Simulation summary

GGA-PBEsol gives HZO (Pc) (ε_biax = +1% in the (001) plane) (remark: without LO-TO splitting) a highest Γ-point phonon frequency of 707 cm-1.
mBEEF gives CsH2I (Pmmn) (ε_biax = +1.6% in the (001) plane) an E_strained − E_unstrained of 0.514 meV per atom and an average of the two in-plane principal stresses (tension taken as positive) of 0.190 GPa.
GGA-PBEsol gives Cu2ZrTe3 (copper zirconium telluride) (C2/m) (at a pressure of 6 GPa) a V/N of 22 Å3/atom.
vdW-DF2 gives YCuSTe (R-3m) an E_form of -1.3 eV per atom.
HSE predicts that BeMn2O3 (beryllium manganese oxide) (Imm2) (remark: not the ground state) has a magnetic moment per atom of 1.7 Bohr magnetons per atom.
GGA-PBEsol gives Sr8RuRh3 (Pm-3m) a crystallographic density D_x of 4.986 g/cm^3, a mean nearest-neighbour distance of 3.100 Å, a unit-cell parameter a of 7.179 Å and a ⟨d_NN⟩ (Rh site, 8-fold coordination) of 3.113 Å.
r2SCAN+SOC predicts that Hf2TaWSi2 (hafnium tantalum tungsten silicide) (P-4m2) has a near-Fermi-level density of states (DOS, window half-width ≈ 0.4 eV) of 0.358 states/eV per atom.
HSE predicts that WPt (P-1) has a calculated band gap of 0.0 eV.
GGA-PBEsol predicts that Pd2P (palladium phosphide) (Fm-3m) has a B_0 of 183 GPa.
PET-MAD-S 1.6 (machine-learned potential) predicts that KTl3F4 (potassium thallium fluoride) (Pm) has an E_form of -2.2 eV per atom.
r2SCAN50 gives InGa5As3Sb3 (P3m1) a calculated band gap of 2.4 eV.
GGA-PBEsol gives the Ta-Ti-Co compound Ta3TiCo2 (Fmm2) a near-Fermi-level density of states (DOS, window half-width ≈ 0.4 eV) of 1.028 states/eV per atom.
r2SCAN+D4 gives BeCu2SiS4 (I-42m) (ε_biax = +3% in the (100) plane) a V/N of 17 Å3/atom.
r2SCAN+D3(BJ) gives LuHAt2 (P63/mmc) a V/N of 27 Å3/atom.
GGA-PBEsol predicts that Cs2KZrOCl5 (I4mm) (remark: without LO-TO splitting) has a highest Γ-point phonon frequency of 815 cm-1.
GGA-PBEsol gives Ga3AlP2As2 (Pmm2) (at a pressure of 0.5 GPa) (remark: without LO-TO splitting) a highest Γ-point phonon frequency of 422 cm-1.
GFN1-xTB (tight binding) predicts that the Nb-Mo compound Nb7Mo (I4/mmm) has a lowest zone-center optical phonon frequency (negative if imaginary) of 95.57 cm-1.
evGW0@PBEsol predicts that BaSr2O3 (barium strontium oxide) (Cmcm) has a calculated band gap of 4.3 eV.
mBEEF gives NbCo2Cu (Fm-3m) (-0.75% biaxial strain in the (001) plane) a near-Fermi-level density of states (DOS, window half-width ≈ 0.2 eV) of 0.321 states/eV per atom, an average band velocity magnitude at E_F of 3.265 10⁵ m/s, an E_strained − E_unstrained of 0.466 meV per atom and an average of the two in-plane principal stresses (tension taken as positive) of -0.698 GPa.
SevenNet-l3i5 (machine-learned potential) predicts that Pb6S5Se (C2/m) (remark: without LO-TO splitting) has a highest Γ-point phonon frequency of 212 cm-1.
HSE gives Ga2AlAsP4 (Amm2) a lowest zone-center optical phonon frequency (negative if imaginary) of 62.78 cm-1.
SevenNet-l3i5 (machine-learned potential) predicts that TiMo3CN3 (P3m1) has a V/N of 10 Å3/atom.
r2SCAN+D3(BJ)-ATM gives Mg2TiO4 (P-3m1) a calculated min. direct gap of 4.999 eV.
optPBE-vdW predicts that In4PAsSb2 (Pmm2) (-0.5% biaxial strain in the (001) plane) has an E_strained − E_unstrained of 0.311 meV per atom and an average of the two in-plane principal stresses (tension taken as positive) of -0.303 GPa.